DFT results

ωB97M-V//r2SCAN+rVV10 run on non-crystalline HfO₂ with 6.7 surface OH groups per square nanometer, tetrakis(dimethylamido)hafnium adsorbed on a full inhibitor layer of pinacolborane (bound by HBpin + H* → BC6H12O2* + H2; 3.3 per nm²), less one molecule per cell,, 1.19 nm² cell (remark: not checked against measurements; one patch of a glass that a learned potential made) finished: energy change on adsorption of the intact molecule (negative if bound) = -1.08 eV
optB88-vdW//r2SCAN+rVV10 run on clean (100)-oriented TiN surface, Mo(CO)6 adsorbed on a full inhibitor layer of isopropanol (bound by iPrOH → C3H7O* + ½ H2; 5.0 per nm²), 1.78 nm² cell (remark: not checked against measurements; its electronic state is in doubt) finished: energy change on adsorption of the intact molecule (negative if bound) = -0.53 eV
optB88-vdW//r2SCAN+rVV10 run on bare W(110) surface, NH3 adsorbed on a full inhibitor layer of aniline (bound by aniline → C6H6N* + ½ H2; 2.7 per nm²), 1.48 nm² cell (remark: r2SCAN+rVV10 missed its lab check on layers' densities and losses; includes a rearrangement of the surface) finished: energy change on adsorption of the intact molecule (negative if bound) = -0.29 eV
ωB97M-V//r2SCAN+rVV10 run on amorphous SiO2 with 4.1 OH per nm², bis(cyclopentadienyl)nickel adsorbed on a full inhibitor layer of (dimethylamino)trimethylsilane (bound by SiMe3(NMe2) + H* → SiC3H9* + C2H7N; 2.8 per nm²), less one molecule per cell,, 1.45 nm² cell (remark: not checked against measurements; one patch of a glass that a learned potential made; the slab has a lower form) finished: energy change on adsorption of the intact molecule (negative if bound) = -0.77 eV
r2SCAN+rVV10 run on bare Ru(0001), H2O adsorbed on a full inhibitor layer of (diethylamino)trimethylsilane (bound by SiMe3(NEt2) → SiC7H18N* + ½ H2; 1.9 per nm²), 1.57 nm² cell (remark: this method missed its lab check on layers' densities and losses; includes a rearrangement of the surface) finished: energy change on adsorption of the intact molecule (negative if bound) = -0.17 eV